Simulation summary

compound & symmetry & system & theory & remark & result \\
\hline
Cs$_2$SnSe$_3$ & No. 12 & substitutional strontium impurity at the cesium site (7-fold site), 25% Sr & rSCAN & - & net magnetic moment of the simulation cell (spin only) 1 μB; maximum site-projected spin moment 0.215 μB \\
RbBF$_4$ & No. 63 & substitutional zinc impurity at the boron site, 1 in 6 & DFT-r2SCAN & - & net magnetic moment of the simulation cell (spin only) 1 μB; maximum site-projected spin moment 0.272 μB \\
Ga4PAs3 & R3m & Sn substituting for As (site 1 of 3), 1 in 12 & revPBE & doubtful: the moment doesn't fit the electron count, so bands are partly filled on this k-mesh & net magnetic moment of the simulation cell (spin only) 0.556 μB; maximum site-projected spin moment 0.080 μB \\
calcite-type FeBO3 & R-3c & Si substituting for B, 25% Si & DFT-PBEsol & not the ground state & net magnetic moment of the simulation cell (spin only) 19 μB; maximum site-projected spin moment 3.773 μB \\
TaSbO$_5$ & No. 6 & substitutional tin impurity at the antimony site, 1 in 4 & vdW-DF & doubtful & net magnetic moment of the simulation cell (spin only) 0.044 μB; maximum site-projected spin moment 0.007 μB \\
ordered In$_{0.5}$Ga$_{0.5}$S$_{0.375}$Se$_{0.625}$ & No. 6 & neutral indium vacancy (next to 1 Ga and 3 Se), 32-atom cell & PBE+D3(BJ) & doubtful: the moment doesn't fit the electron count, so bands are partly filled on this k-mesh & net magnetic moment of the simulation cell (spin only) 0.630 μB; maximum site-projected spin moment 0.106 μB \\
ordered Hg$_{0.5}$Zn$_{0.5}$Se$_{0.5}$Te$_{0.5}$ & No. 160 & substitutional silver impurity at the zinc site, 1 in 7 & DFT-HSE06 & doubtful & net magnetic moment of the simulation cell (spin only) 3 μB \\
ordered In$_{0.5}$Al$_{0.5}$GaO$_3$ & No. 146 & substitutional cadmium impurity at the indium site, 1 in 4 & DFT-PBE & - & net magnetic moment of the simulation cell (spin only) 1 μB; maximum site-projected spin moment 0.109 μB \\
Pb$_3$ZrTi$_2$O$_9$ & No. 8 & substitutional chlorine impurity at the oxygen site (site 3 of 6), 1 in 18 & RPBE & doubtful: the moment doesn't fit the electron count, so bands are partly filled on this k-mesh & net magnetic moment of the simulation cell (spin only) 0.563 μB; maximum site-projected spin moment 0.287 μB \\
FeTeSe & Pmn21 & Mn substituting for Fe, 25% Mn & DFT-PBEsol & - & net magnetic moment of the simulation cell (spin only) 1 μB; maximum site-projected spin moment 1.484 μB \\
rhombohedral BiFeO$_3$ & - & neutral iron vacancy, 30-atom cell & DFT-PBEsol & - & net magnetic moment of the simulation cell (spin only) 0.004 μB; maximum site-projected spin moment 3.675 μB \\
LiSr$_3$SbO$_6$ & No. 167 & neutral lithium-on-strontium antisite defect, 44-atom cell & DFT-PBE & - & net magnetic moment of the simulation cell (spin only) 1 μB; maximum site-projected spin moment 0.066 μB \\
Si$_8$C$_7$N & No. 115 & far pair & DFT-PBEsol & doubtful & net magnetic moment of the simulation cell (spin only) 0.143 μB; maximum site-projected spin moment 0.004 μB; energy change ΔE on forming the pair from isolated defects 0.315 eV \\
ordered W$_{0.75}$Mo$_{0.25}$S$_{1.25}$Se$_{0.75}$ & No. 6 & neutral molybdenum-on-selenium antisite defect (next to 1 Mo and 2 W), 24-atom cell & rev-vdW-DF2 & - & net magnetic moment of the simulation cell (spin only) 2.002 μB; maximum site-projected spin moment 1.575 μB \\
VS$_2$O$_8$ & No. 146 & substitutional nitrogen impurity at the oxygen site (site 8 of 8), 1 in 24 & DFT-PBE & - & net magnetic moment of the simulation cell (spin only) 2 μB; maximum site-projected spin moment 0.792 μB \\
Ca2AsCl & P3m1 & neutral Cl vacancy, under +1.5% of biaxial strain in the (0001) plane (on the ordered crystal's own axes), 36-atom cell & PBE+D4 & doubtful & net magnetic moment of the simulation cell (spin only) 0.018 μB; maximum site-projected spin moment 0.007 μB \\